Ta2AsP (space group Imm2) by r²SCAN → DOS near EF (about ±0.2 eV) 0.121 states/eV per atom, Drude plasma energy ħω_p averaged over directions 1.570 eV, directionally averaged resistivity–mean free path product 107.1 10⁻¹⁶ Ω m²
Ta3VRh4 (space group I4/mmm) by HSE06 → DOS near EF (about ±0.4 eV) 0.675 states/eV per atom, ω_max(Γ) of the simulation cell 236.0 cm⁻¹, formation energy referenced to the P4/mmm phases of VRh and TaRh -0.178 meV/atom